Relaxed structures from a DFT study of H on O's site in a stack of monoclinic HfO2(010) between Mo(110) electrodes

They can include metastable forms and reference structures, such as a clean host or a free molecule. Learned potentials proposed many of the starting structures, and made any amorphous part.

A periodic cell (HHf56Mo75O111), relaxed in r2SCAN:
243
Lattice="10.59 0 0 -1.6816 10.0883 0 0.6864 0.2743 29.7696" pbc="T T T"
Mo 1.23 3.599 0.016
Mo 6.807 7.621 0.014
Mo 9.133 2.901 0.058
Mo 1.399 6.316 0.11
Mo 1.699 8.903 0.06
Mo 8.998 0.207 0.163
Mo 6.682 5.014 0.157
Mo 4.955 0.587 2.136
Mo 2.728 5.297 2.149
Mo 3.015 7.988 2.15
Mo 7.607 1.237 2.168
Mo -0.206 1.921 2.234
Mo 2.457 2.6 2.194
Mo 5.161 3.269 2.155
Mo 7.912 3.96 2.183
Mo -0.035 4.603 2.199
Mo 5.397 5.943 2.182
Mo 8.154 6.681 2.204
Mo 0.254 7.269 2.195
Mo 5.699 8.652 2.168
Mo 8.438 9.341 2.205
Mo 0.541 9.997 2.178
Mo 8.861 0.241 4.416
Mo 0.988 0.914 4.398
Mo 3.699 1.595 4.371
Mo 6.412 2.27 4.374
Mo 9.109 2.934 4.408
Mo 1.241 3.606 4.391
Mo 3.951 4.283 4.373
Mo 6.658 4.963 4.403
Mo 9.375 5.618 4.424
Mo 1.489 6.278 4.38
Mo 4.213 6.97 4.381
Mo 6.929 7.639 4.384
Mo -0.958 8.316 4.431
Mo 1.762 8.982 4.362
Mo 4.465 9.659 4.395
Mo 2.956 7.952 6.536
Mo 4.937 0.553 6.575
Mo 7.647 1.258 6.586
Mo 10.347 1.912 6.632
Mo 2.517 2.613 6.574
Mo 5.19 3.276 6.596
Mo 7.896 3.95 6.632
Mo 0.009 4.62 6.618
Mo 2.709 5.284 6.575
Mo 5.454 5.977 6.612
Mo 0.279 7.322 6.607
Mo 5.682 8.646 6.639
Mo 8.395 9.314 6.641
Mo 0.543 10.018 6.603
Mo 8.119 6.63 6.688
Mo 1.084 0.92 8.683
Mo 6.355 2.24 8.679
Mo 9.151 2.866 8.749
Mo 4.028 7.021 8.653
Mo 1.772 8.971 8.694
Mo 8.762 0.201 8.813
Mo 3.789 1.659 8.844
Mo 1.38 3.546 8.757
Mo 3.92 4.334 8.814
Mo 9.492 5.6 8.761
Mo -0.951 8.327 8.813
Mo 4.532 9.706 8.779
Mo 6.468 5.032 8.881
Mo 1.409 6.181 8.918
Mo 7.018 7.629 8.927
O 3.473 8.564 10.28
O 6.821 3.479 10.37
O 9.435 4.205 10.397
O 0.463 9.166 10.396
O 9.036 1.48 10.544
O 6.715 6.261 10.693
O 3.567 1.444 10.849
O 1.468 6.46 10.973
Hf 5.035 7.421 11.239
Hf 0.032 2.637 11.288
Hf 5.225 2.552 11.384
Hf -0.295 7.402 11.369
Hf 2.67 4.923 11.583
Hf 7.91 4.768 11.7
Hf 2.103 9.727 11.713
Hf 7.45 9.89 11.763
O 0.264 0.825 12.277
O 5.529 0.751 12.295
O 4.422 5.869 12.327
O 9.651 5.854 12.454
O 1.35 3.539 12.634
O 6.029 8.522 12.68
O 3.977 3.468 12.821
O 6.603 3.476 12.846
O 8.655 8.473 12.806
O 9.286 3.403 12.88
O 0.727 8.464 12.863
O 3.347 8.429 12.955
O 8.126 0.83 13.226
O 2.88 0.782 13.299
O 7.161 5.873 13.3
O 1.942 5.824 13.405
Hf 0.15 4.862 13.885
Hf 5.385 4.876 13.882
Hf 4.685 9.838 13.861
Hf -0.564 9.857 13.858
Hf 2.754 2.56 14.277
Hf 8.025 2.568 14.3
Hf 7.283 7.615 14.302
Hf 2.005 7.604 14.358
O 0.983 1.548 14.888
O 6.274 1.516 14.937
O 5.421 6.647 14.916
O 0.135 6.58 15.01
O 8.693 9 15.348
O 1.523 3.944 15.444
O 4.174 3.978 15.359
O 6.808 3.966 15.45
O 9.458 3.996 15.391
O 3.401 9.034 15.421
O 6.055 9.012 15.414
O 0.736 9.012 15.472
O 8.949 1.557 15.839
O 3.644 1.578 15.856
O 2.838 6.593 15.927
O 8.05 6.595 15.914
Hf 0.138 2.569 16.463
Hf 5.414 2.59 16.459
Hf -0.71 7.638 16.5
Hf 4.605 7.627 16.496
Hf 8.165 4.792 16.848
Hf 2.842 4.817 16.91
Hf 2.017 9.888 16.905
Hf 7.308 9.889 16.887
O 10.771 0.814 17.514
O 5.457 0.869 17.563
O 4.671 5.86 17.558
O 9.802 5.898 17.634
O 1.42 3.447 17.951
O 9.371 3.432 18.016
O 6.737 3.575 17.961
O 0.585 8.487 17.966
O 5.887 8.497 17.958
O 8.509 8.492 18.04
O 4.073 3.447 18.05
O 3.239 8.514 18.055
O 2.816 0.828 18.447
O 8.1 0.836 18.421
O 1.966 5.875 18.433
H 7.212 5.929 18.439
Hf 0.21 4.844 19.079
Hf 5.456 4.819 19.116
Hf -0.628 9.892 19.067
Hf 4.646 9.902 19.068
Hf 2.78 2.574 19.517
Hf 8.099 2.583 19.506
Hf 1.95 7.628 19.514
Hf 7.235 7.71 19.542
O 1.019 1.553 20.122
O 6.321 1.568 20.136
O 5.526 6.594 20.124
O 0.212 6.59 20.158
O 9.512 3.976 20.519
O 8.657 9.026 20.527
O 1.575 3.981 20.63
O 4.214 3.977 20.559
O 6.868 4 20.604
O 0.72 9.022 20.627
O 3.381 9.022 20.556
O 6.023 9.02 20.636
O 8.144 6.563 20.937
O 8.975 1.55 21.008
O 2.854 6.583 21.028
O 3.667 1.563 21.052
Hf 0.156 2.607 21.668
Hf 5.452 2.587 21.682
Hf -0.708 7.638 21.66
Hf 4.588 7.617 21.692
Hf 2.869 4.85 22.135
Hf 8.153 4.842 22.1
Hf 2.009 9.882 22.105
Hf 7.3 9.903 22.108
O 5.47 0.838 22.725
O 10.766 0.825 22.688
O 4.653 5.862 22.734
O 9.915 5.87 22.694
O 6.76 3.447 23.12
O 9.388 3.428 23.132
O 1.473 3.478 23.132
O 0.557 8.518 23.136
O 3.206 8.489 23.223
O 5.84 8.499 23.166
O 8.489 8.471 23.157
O 4.118 3.46 23.251
O 8.106 0.801 23.619
O 7.288 5.889 23.645
O 2.896 0.793 23.681
O 2.022 5.903 23.669
Hf 0.218 4.881 24.244
Hf 5.545 4.827 24.308
Hf -0.692 9.904 24.256
Hf 4.598 9.903 24.281
Hf 2.863 2.569 24.701
Hf 8.175 2.564 24.677
Hf 1.862 7.665 24.721
Hf 7.193 7.661 24.695
O 1.092 1.605 25.169
O 0.104 6.649 25.242
O 5.419 6.593 25.348
O 6.415 1.511 25.36
O 9.524 4.014 25.566
O 8.532 9.072 25.63
O 6.935 3.901 25.782
O 4.306 4.033 25.821
O 3.242 9.063 25.761
O 1.622 3.944 25.886
O 0.571 8.989 25.866
O 5.883 8.99 25.882
O 9.253 1.496 26.088
O 3.878 1.673 26.247
O 2.702 6.653 26.32
O 8.003 6.687 26.294
Hf 4.453 7.666 26.812
Hf 0.357 2.568 26.905
Hf 9.739 7.697 26.881
Hf 5.69 2.56 27.017
Hf 8.294 4.841 27.177
Hf 2.968 4.853 27.212
Hf 6.997 10.068 27.231
Hf 1.558 10.142 27.255
O 1.502 1.022 27.606
O 10.048 5.837 27.624
O 7.219 1.337 27.911
O 9.352 3.271 27.916
O 4.547 5.994 28.048
O 6.645 4.104 28.292
O 8.521 9.057 28.294
O 4.968 0.363 28.378
Mo 1.713 1.287 29.643
Mo 10.067 6.018 29.623
Mo 5.046 9.992 29.557
Mo 4.582 4.487 29.66
Mo 4.994 7.297 29.71
Mo -0.277 8.579 29.7
Mo 4.343 1.888 29.764
Mo 7.176 2.499 29.761

A periodic cell (HHf56Mo75O111), relaxed in HSE06:
243
Lattice="10.59 0 0 -1.6816 10.0883 0 0.6864 0.2743 29.7696" pbc="T T T"
Mo 3.647 1.624 0.016
Mo 6.472 2.229 0.014
Mo 6.807 7.632 0.049
Mo 9.127 2.876 0.072
Mo 1.236 3.583 0.06
Mo 1.684 8.895 0.111
Mo 9.001 0.207 0.191
Mo 6.682 5.006 0.179
Mo 1.372 6.33 0.16
Mo 4.955 0.579 2.152
Mo 7.598 1.231 2.176
Mo -0.209 1.914 2.247
Mo 2.458 2.583 2.211
Mo 5.157 3.261 2.165
Mo 7.913 3.956 2.18
Mo -0.038 4.588 2.211
Mo 2.723 5.29 2.17
Mo 5.397 5.934 2.188
Mo 8.152 6.679 2.22
Mo 0.246 7.25 2.216
Mo 3.019 7.978 2.162
Mo 5.703 8.647 2.185
Mo 8.43 9.339 2.219
Mo 0.539 9.986 2.191
Mo 8.861 0.231 4.421
Mo 0.992 0.907 4.395
Mo 3.699 1.587 4.374
Mo 6.419 2.264 4.374
Mo 9.105 2.921 4.407
Mo 1.243 3.596 4.394
Mo 3.95 4.273 4.369
Mo 6.658 4.952 4.399
Mo 9.373 5.6 4.422
Mo 1.492 6.264 4.382
Mo 4.216 6.96 4.38
Mo 6.93 7.63 4.377
Mo -0.955 8.311 4.438
Mo 1.762 8.972 4.359
Mo 4.466 9.649 4.398
Mo 2.959 7.936 6.524
Mo 4.948 0.542 6.562
Mo 7.646 1.245 6.58
Mo 10.352 1.897 6.625
Mo 2.526 2.603 6.566
Mo 5.197 3.258 6.587
Mo 7.904 3.934 6.619
Mo 0.014 4.608 6.6
Mo 2.714 5.275 6.561
Mo 5.464 5.961 6.594
Mo 0.285 7.313 6.592
Mo 5.684 8.632 6.626
Mo 8.401 9.307 6.628
Mo 0.55 10.012 6.6
Mo 8.128 6.612 6.675
Mo 4.023 7.019 8.624
Mo 1.113 0.895 8.664
Mo 6.343 2.239 8.659
Mo 9.166 2.851 8.715
Mo 1.391 3.522 8.717
Mo 9.51 5.579 8.723
Mo 1.792 8.95 8.686
Mo 4.525 9.682 8.744
Mo 8.766 0.188 8.771
Mo 3.807 1.651 8.825
Mo 3.929 4.34 8.777
Mo -0.924 8.296 8.763
Mo 6.462 5.016 8.856
Mo 1.41 6.16 8.887
Mo 7.025 7.615 8.869
O 3.49 8.524 10.235
O 6.81 3.487 10.344
O 0.449 9.171 10.348
O 9.41 4.195 10.361
O 9.052 1.472 10.497
O 6.741 6.244 10.635
O 3.567 1.461 10.821
O 1.469 6.452 10.934
Hf 5.087 7.392 11.172
Hf 0.024 2.648 11.253
Hf -0.272 7.391 11.329
Hf 5.217 2.564 11.358
Hf 2.674 4.931 11.559
Hf 7.911 4.759 11.687
Hf 2.092 9.751 11.693
Hf 7.427 9.909 11.75
O 0.23 0.848 12.274
O 5.504 0.771 12.29
O 4.416 5.895 12.311
O 9.643 5.868 12.429
O 1.336 3.556 12.609
O 5.998 8.53 12.657
O 3.968 3.488 12.807
O 6.595 3.49 12.83
O 0.7 8.476 12.833
O 8.618 8.507 12.805
O 9.27 3.421 12.863
O 3.294 8.482 12.962
O 8.1 0.84 13.203
O 2.852 0.794 13.266
O 7.137 5.892 13.263
O 1.922 5.842 13.375
Hf 4.665 9.844 13.846
Hf -0.581 9.866 13.84
Hf 0.146 4.873 13.865
Hf 5.378 4.89 13.865
Hf 2.748 2.564 14.265
Hf 8.017 2.57 14.29
Hf 1.987 7.615 14.347
Hf 7.269 7.623 14.29
O 0.991 1.55 14.889
O 6.279 1.519 14.938
O 5.426 6.647 14.919
O 0.134 6.583 15.003
O 8.687 9 15.346
O 1.523 3.944 15.429
O 4.173 3.979 15.351
O 6.809 3.963 15.44
O 9.459 3.994 15.38
O 3.398 9.035 15.425
O 6.048 9.013 15.403
O 0.729 9.014 15.459
O 3.652 1.579 15.834
O 8.956 1.559 15.822
O 2.842 6.596 15.906
O 8.058 6.596 15.891
Hf 0.135 2.572 16.456
Hf 5.409 2.595 16.451
Hf -0.718 7.64 16.493
Hf 4.598 7.631 16.491
Hf 8.167 4.797 16.837
Hf 2.84 4.828 16.902
Hf 2.014 9.895 16.898
Hf 7.304 9.896 16.881
O 10.753 0.824 17.522
O 5.439 0.881 17.57
O 4.653 5.87 17.567
O 9.787 5.906 17.637
O 1.415 3.461 17.945
O 9.367 3.444 18.012
O 4.068 3.461 18.048
O 6.733 3.593 17.957
O 0.578 8.5 17.961
O 5.882 8.509 17.957
O 8.502 8.504 18.038
O 3.233 8.527 18.056
O 2.8 0.839 18.434
O 8.085 0.847 18.41
O 1.951 5.886 18.42
H 7.203 5.941 18.428
Hf 5.453 4.826 19.119
Hf 0.208 4.852 19.077
Hf -0.629 9.9 19.066
Hf 4.644 9.911 19.067
Hf 2.779 2.577 19.519
Hf 8.098 2.587 19.507
Hf 1.949 7.63 19.516
Hf 7.235 7.716 19.546
O 1.033 1.554 20.136
O 6.335 1.569 20.149
O 5.538 6.596 20.134
O 0.222 6.591 20.169
O 9.515 3.974 20.522
O 8.661 9.025 20.532
O 1.579 3.978 20.634
O 4.218 3.974 20.565
O 6.87 3.998 20.607
O 0.724 9.02 20.632
O 3.385 9.019 20.561
O 6.027 9.02 20.643
O 8.155 6.567 20.938
O 3.683 1.562 21.046
O 8.989 1.551 21.004
O 2.868 6.583 21.024
Hf 0.156 2.609 21.675
Hf 5.453 2.588 21.691
Hf -0.706 7.64 21.669
Hf 4.589 7.621 21.701
Hf 8.155 4.849 22.106
Hf 2.871 4.856 22.143
Hf 2.014 9.887 22.114
Hf 7.305 9.911 22.116
O 5.462 0.847 22.75
O 10.758 0.834 22.709
O 9.907 5.879 22.717
O 4.644 5.869 22.752
O 9.389 3.44 23.14
O 1.472 3.49 23.145
O 6.761 3.458 23.131
O 0.56 8.525 23.149
O 3.209 8.501 23.23
O 5.842 8.51 23.18
O 8.492 8.484 23.166
O 4.118 3.47 23.264
O 8.105 0.809 23.627
O 7.28 5.897 23.645
O 2.886 0.801 23.679
O 2.013 5.912 23.669
Hf 5.552 4.832 24.318
Hf 0.223 4.886 24.257
Hf -0.684 9.907 24.27
Hf 4.609 9.908 24.298
Hf 2.871 2.566 24.72
Hf 8.186 2.563 24.695
Hf 1.874 7.667 24.739
Hf 7.203 7.663 24.712
O 1.108 1.6 25.197
O 0.128 6.65 25.275
O 6.443 1.51 25.39
O 5.442 6.59 25.372
O 9.541 4.003 25.582
O 8.554 9.057 25.647
O 6.947 3.902 25.794
O 4.319 4.026 25.845
O 3.27 9.04 25.772
O 1.64 3.931 25.912
O 0.59 8.995 25.887
O 5.898 8.985 25.907
O 9.256 1.492 26.12
O 3.906 1.654 26.251
O 2.734 6.635 26.32
O 8.029 6.678 26.293
Hf 4.468 7.649 26.834
Hf 0.369 2.558 26.933
Hf 9.747 7.695 26.897
Hf 5.7 2.578 27.034
Hf 2.979 4.847 27.242
Hf 8.309 4.839 27.197
Hf 6.978 10.081 27.273
Hf 1.563 10.153 27.291
O 1.511 1.016 27.637
O 10.047 5.841 27.656
O 9.377 3.282 27.939
O 7.192 1.324 27.955
O 4.545 5.987 28.088
O 6.678 4.092 28.31
O 8.51 9.088 28.345
O 4.955 0.327 28.448
Mo 10.055 6.04 29.636
Mo 5.017 9.992 29.591
Mo 1.715 1.292 29.664
Mo 4.557 4.494 29.705
Mo -0.307 8.562 29.716
Mo 4.994 7.296 29.753
